Calculated properties

* (112̄0) surface of α-AlF₃, ligand transfer F* + HI → I* + HF, which hands I to a top Al atom (originally bonded to 5 F), 1.39 nm² supercell: rev-vdW-DF2//r²SCAN+rVV10 (remark: not checked against measurements) relative energy of the most stable bound configuration found, referenced to the separated reactants -0.80 eV, reaction energy from the most stable bound state found to the separated products 1.18 eV